{"formula": "amorphous InGaZnO4", "case": "Ga atom (bonded to 4 O at 1.84 to 1.90 Å), quenched sample no. 4, free of defects", "xc": "LAK on r²SCAN geometries", "remark": "such values missed their lab check; a learned potential made the glass", "⁷¹Ga C_Q [MHz]": -19.4}
{"formula": "amorphous Ga-Zn-O with Ga:Zn = 2:1", "case": "O atom (bonded to 2 Ga and 1 Zn; 2.95 Å from the defect) at interstitial H (charge -1; as a hydroxyl; nearest metals Ga at 2.5 Å, Ga at 2.5 Å, Zn at 2.9 Å, Ga at 3.0 Å and Ga at 3.2 Å)", "xc": "LAK on r²SCAN geometries", "remark": "such values missed their lab check; a learned potential made the glass; metals trap two of the electrons, and in HSE06 such forms are almost never as stable as charge +1; includes a lasting rearrangement of the glass", "C_Q(¹⁷O) [MHz]": 4.18}
{"formula": "4H-silicon carbide", "case": "C_i-As_Si associate, 4H polytype, charge 0, spin 1/2, on the hexagonal site of Si, about Cs symmetry, nucleus: As with 4 C at 1.77 to 1.93 Å, part of the defect, 1.77 Å from the atom with the most spin", "xc": "PBEsol on HSE06 geometries", "remark": "the isotropic part lacks core polarization; in a test radical the isotropic part was over 25% off the all-electron value", "A_iso(⁷⁵As) [MHz]": -45.1, "⁷⁵As dipolar hyperfine coupling A_dip (A∥ = A_iso + 2A_dip) [MHz]": -4.32}
{"formula": "Te-doped monoclinic HfO2 (P21/c) with 6.25% of cation sites substituted", "case": "fully relaxed, single Hf30Te2O64 SQS", "xc": "HSE06", "remark": "not checked against measurements", "calculated VBM–CBM gap (counting any defect levels) [eV]": 4.77}
{"formula": "GaN (wurtzite), B content 16.7% of cation sites", "case": "(0001) film, -2% biaxial strain, one Ga40B8N48 SQS", "xc": "PBEsol", "remark": "not checked against measurements", "ε_⊥^S (static, E ⊥ c)": 9.70, "clamped static relative permittivity along the c axis": 12.00}
{"formula": "Ru in place of one Si atom in the top plane of the Si-terminated tetragonal MoSi2(112) surface", "case": "Ru relaxes off the site", "xc": "BEEF-vdW on rescaled rev-vdW-DF2 geometries", "remark": "the same calculation in rev-vdW-DF2 missed its lab check on pure metals", "formation energy of substitutional Ru on the Si site (referenced to the elemental solids) [eV]": 1.27, "ΔE_seg (this site minus the equivalent site at 4.4 Å depth) [eV]": -1.25}
{"formula": "reaction RuCp(CO)2* → Ru(CO)2* + (Cp)* on Ru(10-15)", "xc": "RPBE//rev-vdW-DF2", "reaction barrier measured from the adsorbed reactant [eV]": 0.40}
{"formula": "gas-phase reaction MoOF4 + Si(NH2)(OSiH3)3 → Mo(NHSi(OSiH3)3)(OH)F4", "case": "second reactant: a molecular model of an amino group on oxide; surface modeled: silicon oxynitride", "xc": "ωB97X-D3(BJ)", "activation entropy ΔS‡ at 298 K and 1 bar for the singlet pathway from isolated reactants [J/(mol K)]": -207.4, "zero-point energy correction to the activation enthalpy from separated reactants (singlet pathway) [kJ mol⁻¹]": -3.1}